InGaZnO4 (amorphous, low density, 5.53 g/cm³), O atom (bonded to 3 In and 1 Ga at 1.88 to 2.44 Å), defect-free, quenched sample 1 | r²SCAN with semicore states (remark: such values missed their lab check; a learned potential made the glass) | ¹⁷O quadrupolar coupling constant C_Q: 3.20 MHz